S at the bcc W Σ5 (310)[001] symmetric tilt GB, one impurity atom per 0.79 nm² / r²SCAN (remark: only its sign was checked against measurements) / change in ideal work of separation per segregant atom, Rice-Wang thermodynamic model, segregant at its most favourable site on either fracture surface (negative if embrittling): -3.20 eV / solute-induced change in work of separation, with the solute at its most stable site on either fracture surface: -0.65 J m⁻²
β-Ga2O3 in C2/m, Ti on Ga's site next to Zn on Ga's site, charge +1, spin 1/2, on the Ga site with 4 O at a mean 1.84 Å and the Ga site with 6 O at a mean 2.00 Å, about C1 symmetry, nucleus: Ga with 6 O at 1.93 to 2.07 Å, 2.04 Å from the atom with the most spin / DD-PBE0 on HSE06 geometries (remark: the sign means little, as η is near 1) / ⁶⁹Ga nuclear quadrupole coupling eQV_zz/h: 11.2 MHz
V_O defect in the interface region of a-HfO<sub>2</sub> on a-SiO<sub>2</sub>, interface model 2, 5.3 Å into the amorphous SiO2 from interface 1, total charge 0, reaction: Si-Si + a free H atom → Si• + H-Si, or a bridge of H / r²SCAN (remark: one path at one site in one model; only H's modes are counted; not checked against measurements) / ZPE correction to the forward barrier (H): -0.002 eV / ΔE<sub>ZPE</sub>‡ (forward, D): -0.001 eV / ZPE correction to the reverse activation energy (H): -0.200 eV / ΔZPE of the reverse barrier with deuterium: -0.141 eV / ΔZPE of reaction for H: 0.198 eV / ZPE(final state) − ZPE(initial state), D isotope: 0.140 eV
MgO(111) bearing 13.1 bridging OH per nm², band of the antisymmetric Hf-N stretch of N bonded to two C and Hf (mixed with the rock of CH3 bonded to N; one mode per cell) at the reacting site after the step O-H* + Hf(NMe2)4 → O-Hf(NMe2)3* + HNMe2, 0.9 nm² surface cell / rev-vdW-DF2 (remark: the product may have lower forms) / bond length averaged over the stretching bonds: 2.135 Å
second intermediate in the aqueous cleavage of the Si-C bond of Si(OH)F2-CH3 (a cluster model of a low-k organosilicate) by F⁻ with NH4⁺, 3 further explicit waters, etchant at 1 mol/L, its parts already together, associative path; at this point: adduct / ωB97M-V/SMD//B3LYP-D4 / Si(central)–C(leaving) Wiberg index: 0.71 / IAO charge on the central Si atom: 1.81 e / leaving-carbon IAO charge: -0.93 e
ZB GaN containing 2.08% lithium and 4.17% titanium (cation basis), zero stress, one Ga<sub>45</sub>Ti<sub>2</sub>LiN<sub>48</sub> special quasirandom structure (SQS) / r²SCAN+rVV10 / Ga effective coordination number: 4.0 / mean bond length around Ga: 1.944 Å / Li effective coordination number: 4.0 / mean bond length around Li: 2.018 Å / Ti effective coordination number: 4.0 / mean bond length around Ti: 1.923 Å
clean Co(0001) single-crystal surface, ordered monolayer of the alcohol C12H26O (R-OH → RO* + ½ H2, R = dodecyl), grafting density 5.44 molecules/nm², 2 per simulation cell / BEEF-vdW on rev-vdW-DF2 geometries (remark: not checked against measurements; uncertain by about 0.2 μB) / coating-induced spin moment change of the ferromagnetic slab: 0.1 μB per molecule
reaction CH<sub>3</sub>CH<sub>2</sub>OH* → CH<sub>3</sub>CH<sub>2</sub>O* + H* on Ru(0001) precovered with 1.3 DMPD per nm², 1.59 nm² cell, dmpd: 2,4-dimethylpentadienyl / RPBE//rev-vdW-DF2 (remark: not checked against measurements) / Δ<sub>r</sub>E for separately adsorbed species: -0.39 eV
the reaction Ir(chd)* + O* → Ir(cyclo[CH2CHCHCHCHCH])* + OH* on Ir(100), chd: 1,3-cyclohexadiene / optB88-vdW//rev-vdW-DF2 (remark: the same calculation in rev-vdW-DF2 missed its lab check) / reaction barrier referenced to the separately adsorbed reactants: 0.87 eV
a-InGaO (In:Ga = 1:2), Ga atom (neighbours O at 1.82, 1.86 and 1.86 Å; H at 1.61 Å; nearest metal Ga at 3.02 Å; 1.61 Å from the defect) at an O vacancy holding one H (charge -1; as H on metal; the missing O was bonded to 3 Ga; nearest metals Ga at 1.9 Å, Ga at 2.1 Å, Ga at 2.4 Å, Ga at 2.7 Å and Ga at 3.4 Å) / r²SCAN (remark: not checked against measurements; a learned potential made the glass; it may ionize in a larger cell; metals trap two of the electrons, and in HSE06 such forms are almost never as stable as charge +1; without the cell's charged background, about 0.2 eV higher per unit of positive charge; with the core hole its sign may differ) / initial-state Ga 1s core-level shift (CLS) from the mean Ga binding energy in the defect-free film: 0.17 eV / defect-induced initial-state shift in the Ga 1s binding energy of the same atom: 0.02 eV
Nb in Im-3m, K on Nb's site / RPBE on r²SCAN geometries (remark: not checked against measurements) / dissolution energy of K, referenced to bulk K: 5.50 eV
the gas-phase reaction MoH2Cp2 + C6H5OH → MoH2(OC6H5)Cp + CpH, second reactant: a molecular model of a phenolic hydroxyl; surface modeled: an oxidised carbon mask, or a resist / r²SCAN-D4//ωB97X-D3(BJ) (remark: not checked against measurements) / heat of reaction ΔH at 298 K: 135.2 kJ mol⁻¹
amorphous In-Ga-Zn oxide (In:Ga:Zn = 1:3:6), O atom (of a hydroxyl; neighbours Ga at 1.89 Å (which has 4 O), Zn at 2.10 Å (5 O), Zn at 2.21 Å (4 O); H at 0.977 Å; 0.98 Å from the defect) at interstitial H (charge +1; as a hydroxyl; nearest metals Zn at 2.3 Å, Ga at 2.5 Å, Ga at 2.6 Å, Zn at 2.7 Å and Ga at 3.1 Å) / HSE06 on r²SCAN geometries (remark: such values missed their lab check; a learned potential made the glass) / nuclear quadrupole coupling constant C_Q of ¹⁷O: -5.83 MHz / electric field gradient asymmetry parameter: 0.36
zinc-blende GaAs in F-43m, Cu on Ga's site next to interstitial Li, charge -1, atom: Cu with 4 As at 2.32 to 2.42 Å and 1 Li at 2.38 Å, part of the defect / HSE06 ΔSCF on r²SCAN geometries (remark: such values missed their lab check, which had only other elements; one k-point can split like atoms by about 0.3 eV) / ΔE<sub>B</sub>(Cu 2p) relative to Cu_Ga (q = -2): 0.52 eV
protonolysis reaction Ti(OH)<sub>3</sub>F(g) + H<sub>2</sub>O(g) → Ti(OH)<sub>4</sub>(g) + HF(g) / CCSD(T)//ωB97X-D3(BJ) (remark: the same calculation in ωB97M-V missed its lab check on transition metals' reaction enthalpies) / heat of reaction ΔH at 298 K: 46.8 kJ mol⁻¹
gas-phase RhF<sub>6</sub> + Zn(C<sub>2</sub>H<sub>5</sub>)<sub>2</sub> ligand-exchange product complex before dissociation into Rh(C<sub>2</sub>H<sub>5</sub>)F<sub>5</sub> and Zn(C<sub>2</sub>H<sub>5</sub>)F, spin multiplicity 4 / r²SCAN-D4//ωB97X-D3(BJ) (remark: not checked against measurements) / enthalpy at 298 K with respect to the infinitely separated reactants: -440.2 kJ mol⁻¹
H at an O vacancy site in amorphous In W oxide with In and W in the atomic ratio 5:1, site-averaged value / HSE06 (relaxed in HSE06) (remark: a learned potential made the glass; not checked against measurements; only 6 of 12 sites gave a value) / energy of reaction per H for incorporation of H from H<sub>2</sub> gas into the vacancy, q = +2 before and +1 after filling, E<sub>F</sub> at CBM (negative = exothermic): -0.60 eV
amorphous In-Ga-Zn-O (In:Ga:Zn = 1:2:1), O atom (bonded to 1 In, 1 Ga and 1 Zn at 1.82 to 2.04 Å), non-defective cell, melt-quench realization 6 / HSE06 on r²SCAN geometries (remark: such values missed their lab check; a learned potential made the glass) / nuclear quadrupole coupling constant C_Q of ¹⁷O: 5.80 MHz
amorphous HfO<sub>2</sub>/amorphous InGaZn<sub>4</sub>O<sub>7</sub> heterostructure, O atom (bonded to 1 Ga at 1.88 Å, 2 Zn at 1.97 to 2.02 Å and 1 Hf at 2.30 Å; 2.6 Å from the defect's centre; 0.8 Å into the amorphous InGaZn4O7 from the interface) at an O vacancy with added F (charge +1; 1.8 Å into the amorphous HfO2 from the interface) in a stack / r²SCAN ΔSCF on HSE06 geometries (remark: atoms' shifts narrowly missed their lab check; one small model of the interface) / O 1s core-level shift with respect to the mean binding energy in the interior of a-InGaZn<sub>4</sub>O<sub>7</sub> without the defect: 0.61 eV
Co_3 on Mo(110)-(2×1)-O (0.5 ML, threefold hollow sites), most stable structure found, including reactions with the surface / r²SCAN+rVV10 (remark: this method missed its lab check; it reacts with the surface, and a lower structure may well be missing; the reference is hcp Co, though this method puts fcc lower) / energy per atom relative to the bulk metal: 1.19 eV
HCl-modified a-HfO<sub>2</sub> (5.0 HCl per nm² added to the bare surface), recoil ejection of HfCl3 from the surface, HfCl<sub>3</sub> (bridging ligands included) given a 11.77 eV kick normal to and out of the surface, 3 Hf-O and 2 Cl-Hf bonds to the surface, Hf lying 2.27 Å below the top atom, 1.19 nm² lateral cell, 0 K, one MD run, desorbing fragment = kicked atoms with retained ligands, minus any fragments that broke loose / r²SCAN molecular dynamics (remark: may be off, as the trajectory didn't conserve energy well; a learned potential made the glass) / backward pull on the departing fragment at 231.97 fs: -1.58 eV/Å / backward pull on the departing fragment at 280.81 fs: 0.88 eV/Å / backward pull on the departing fragment at 336.7 fs: 0.22 eV/Å
aqueous [Al(C2H4NO2)3], octahedral, singlet, ligand bound by 3 amine N and 3 carboxyl O; ligand, in any protonation state: glycinate / ωB97M-V/SMD//B3LYP-D4 with no outer waters / lowest Wiberg bond index (WBI) among the Al–carboxyl O bonds: 0.41 / highest Al–O(carboxyl) Wiberg bond order: 0.42 / lowest Al–N(amino) Wiberg bond order: 0.35 / max. Wiberg bond order Al···N (ligand amine): 0.36
the reaction Zr(CH3O)(MeCp)2* → Zr(MeCp)2* + CH3O* on Si-terminated ZrSi2(021) (axes c < a < b) / r²SCAN+rVV10//rev-vdW-DF2 (remark: the same calculation in rev-vdW-DF2 missed its lab check; the barrier may be far too high, as the top wasn't joined to the reactant; no saddle, as the path falls straight to the products) / E<sub>a</sub> along the proposed path (from the adsorbed reactant): 0.95 eV
In<sub>2</sub>O<sub>3</sub> in the amorphous state, O atom (neighbours In at 2.14 Å (which has 5 O), In at 2.15 Å (6 O), In at 2.21 Å (5 O), In at 2.38 Å (6 O); 2.42 Å from the defect) at an O vacancy (charge 0; the missing O was bonded to 4 In; nearest metals In at 2.0 Å, In at 2.2 Å, In at 2.5 Å, In at 2.5 Å and In at 3.4 Å) / HSE06 on r²SCAN geometries (remark: such values missed their lab check; a learned potential made the glass; it may ionize in a larger cell) / nuclear quadrupole coupling constant C_Q of ¹⁷O: 2.89 MHz / electric field gradient asymmetry parameter: 0.48
TaP in I41md, free-standing 0.57 nm thick (001) film, 4 atomic layers, unlike faces with the top one Ta-terminated, with 9 N atoms/nm² adsorbed in an ordered layer on the top face / PBEsol on rescaled r²SCAN geometries (remark: not checked against measurements) / E<sub>ads</sub> per N atom (vs. ½ N<sub>2</sub>, negative = exothermic, ZPE excluded): -1.21 eV
C-type dysprosium oxide, Ru at the Dy position, on the 8a site with 6 O neighbours at a mean 2.28 Å / r²SCAN with HSE06 band edges (remark: less sure for a partly filled d or f shell; the host's gap may be too narrow) / (+/2+) defect level above the top of the valence band: 2.13 eV / (+/2+) defect level below the bottom of the conduction band: 3.32 eV / (0/+) defect level above the top of the valence band: 3.04 eV / (0/+) defect level below the bottom of the conduction band: 2.41 eV / (-/0) defect level above the top of the valence band: 3.85 eV / (-/0) defect level below the bottom of the conduction band: 1.60 eV
O vacancy with added H and OH near the interface of SiO2 on Si(001) (model 3), d<sub>int</sub> = 5.6 Å (in a-SiO<sub>2</sub>, from interface #1) / HSE (remark: one site in one model; a lower structure may be missing; not checked against measurements) / binding energy (positive if bound) relative to a free H atom and a free OH radical (charge 0 before and after): 7.49 eV / binding energy (positive if bound) relative to a free H atom and a free OH radical (Fermi level at the VBM of Si): 7.49 eV / binding energy (positive if bound) relative to a free H atom and a free OH radical (Fermi level at mid-gap of Si): 7.49 eV / binding energy (positive if bound) relative to a free H atom and a free OH radical (Fermi level at the CBM of Si): 7.49 eV
reaction RhCp(CO)2* → Rh(CO)2* + (Cp)* on Rh(100) / harmonic transition-state theory on rev-vdW-DF2 (remark: this method missed its lab check on barriers) / log10 k<sub>b</sub> (s⁻¹ per site, unit coverages) at 300 °C: 3.1 / log10 of the reactive sticking coefficient at 300 °C: 0.0
wurtzite ZnO in P6<sub>3</sub>mc, hexagonal, S<sub>O</sub>, overall spin moment 0 μB when the defect charge is +2, 1 μB when it is +1 / DD-r²SCAN (remark: one charge is never the lowest (negative U); one vibration describes it poorly; from an extrapolated curve; such values missed their lab check) / Huang–Rhys factor in charge state +2, starting from the geometry of charge state +1: 36 / Huang–Rhys factor in charge state +1, starting from the geometry of charge state +2: 92
3C-SiC in F-43m, Ni on Si's site, 3C polytype, charge +1, spin 1/2, about C3v symmetry, nucleus: Si with 4 C at 1.87 to 1.91 Å, 3.08 Å from the atom with the most spin, mean of 6 alike / r²SCAN on HSE06 geometries (remark: the isotropic part lacks core polarization) / ²⁹Si isotropic hf coupling (A<sub>xx</sub> + A<sub>yy</sub> + A<sub>zz</sub>)/3: -2.23 MHz / anisotropic HF interaction constant b for ²⁹Si (defined by A∥ = a + 2b): -0.29 MHz
amorphous In-Ga-Zn-O (In:Ga:Zn = 2:1:2), Ga atom (neighbours O at 1.84, 1.85 and 1.86 Å; H at 1.62 Å; nearest metal Zn at 2.95 Å; 1.62 Å from the defect) at an O vacancy holding one H (charge +1; as H on metal; the missing O was bonded to 1 In, 1 Ga and 1 Zn; nearest metals Ga at 1.9 Å, Zn at 2.2 Å, Zn at 2.7 Å, In at 3.0 Å and Ga at 3.7 Å) / LAK on r²SCAN geometries (remark: such values missed their lab check; a learned potential made the glass) / quadrupole interaction constant C_Q of the ⁷¹Ga nucleus: -10.2 MHz / electric field gradient asymmetry parameter: 0.64
substitutional Pd at a top-layer Ni site of the Ni-terminated δ-Ni<sub>2</sub>Si(100) surface, axes chosen so that b < a < c / r²SCAN+rVV10 on rescaled rev-vdW-DF2 geometries (remark: the same calculation in rev-vdW-DF2 missed its lab check on pure metals; the clean slab may be magnetic) / Pd-for-Ni substitutional energy E<sub>subst</sub> (reference states: pure solid Pd, pure ferromagnetic solid Ni): -0.45 eV